| formula | symmetry | functional | number of electrons in occupied 5p states per Te atom | tellurium 5p band centre (filled states only, valence band top at zero) [eV] | number of electrons in occupied 4p states per Se atom | selenium 4p band centre (filled states only, valence band top at zero) [eV] |
|---|---|---|---|---|---|---|
| Rb$_3$VTe$_3$Se | R3m | r²SCAN+rVV10 | 4.8 | -1.39 | 4.7 | -2.03 |